First-principles data

Calculations on GaPtCoMn(110) surface (space group F-43m) (film thickness 6.3 Å) with HSEsol yield a calculated electronic band gap of 0.00 eV.
Calculations on Sn3P4 (space group R-3m) with PBEsol yield a calculated electronic band gap of 0.00 eV.
With PBEsol, we obtain for Ga5Cu2Ba (space group Immm) a calculated electronic band gap of 0.00 eV.
Calculations on ordered Hg0.5Zn0.5Te(100) surface (space group Pmn21) (film thickness 6.6 Å) with HSE06 yield a calculated electronic band gap of 1.92 eV.
With LDA, we obtain for Pb2Si2GeC3 (space group Amm2) a calculated electronic band gap of 0.00 eV.
With vdW-DF3-opt2, we obtain for a slab cut parallel to the (100) plane of GaCuPd (~8 Å thick) a calculated electronic band gap of 0.00 eV.
Calculations on Sr7Ba2(10-10) surface (space group P-3m1) (film thickness 11.6 Å) with HISS yield a calculated electronic band gap of 0.00 eV.
With mBEEF, we obtain for cadmium metagermanate (space group C2/c) a calculated electronic band gap of 2.22 eV.